Task: estimate the r²SCAN+rVV10 result for the reaction Ta-N + H2 → Ta-H + H-N of one molecule with one Ta-N bond in Ta3N5 (amorphous) (at one 2.01 Å bond picked as typical, with the attacked Ta bonded to 6 N, and the leaving N to 4 Ta at angles of 87°, 94° and 152° to the bond, with the molecule beside it, before it reacts) (remark: a learned potential made the glass).
Answer: distance from the attacked Ta to the leaving N 2.00 Å, distance from the attacked Ta to the molecule's attacking H 3.58 Å, distance from the molecule's attacking H to the transferred H 0.75 Å and distance from the leaving N to the transferred H 3.33 Å